DFT results

LDA gives Ti2Rh3 [I4/mmm] (remark: doubtful: it includes the strain energy of another functional's geometry) an E_f of -0.7 eV atom⁻¹.
r²SCAN predicts that Ti₅CrRh₄ [No. 123] has an E_f of -0.7 eV atom⁻¹.
LDA gives HgGa₂S₂Se₂ [No. 5] (remark: doubtful: it includes the strain energy of another functional's geometry) an E_f of -0.6 eV atom⁻¹.
SCAN gives ZrNbFe₂P₂ [No. 31] (remark: doubtful: it includes the strain energy of another functional's geometry) an E_f of -0.9 eV atom⁻¹.
optPBE-vdW gives ZrCoGe [No. 62] (remark: doubtful: it includes the strain energy of another functional's geometry) an E_f of -0.7 eV atom⁻¹.
PBEsol gives La₂CoSi₂ [No. 12] an E_f of -0.6 eV atom⁻¹.
PBEsol+D3 gives CdHg₂Te₃ [No. 9] (remark: doubtful: it includes the strain energy of another functional's geometry) an E_f of -0.1 eV atom⁻¹.
HSE06 gives Hf₄Cu₄Sn₂Si₂AsP₃ [No. 42] (remark: doubtful: it includes the strain energy of another functional's geometry) an E_f of -0.6 eV atom⁻¹.
PBEsol predicts that Ti₄W₄Co₄Ni₃Pt [No. 71] has an E_f of -0.2 eV atom⁻¹.
PBEsol predicts that Al4Se5S [Cm] (remark: doubtful: it relaxed to a cell whose proportions differ from the given one's by over 8%) has an E_f of -0.8 eV atom⁻¹.
HSE06 predicts that TaNi3 [P63/mmc] (remark: doubtful: it includes the strain energy of another functional's geometry) has an E_f of -0.3 eV atom⁻¹.
PET-MAD-S 1.6 (machine-learned potential) gives LaY5Sb6 [C2/m] an E_f of -1.4 eV atom⁻¹.